{"compound": "cubic VFe2Be", "space_group": "No. 225", "method": "r2SCAN meta-GGA", "mass per unit volume [g/cm3]": 6.98, "decomposition energy (negative if stable) [meV atom⁻¹]": 134, "cohesive energy [eV atom⁻¹]": 4.49, "N(E_F) [per eV per atom]": 0.71}
{"compound": "KLi2BN2", "space_group": "I4/mmm", "method": "r2SCAN+rVV10", "mass per unit volume [g/cm3]": 2.21, "decomposition energy (negative if stable) [meV atom⁻¹]": -39, "cohesive energy [eV atom⁻¹]": 4.24}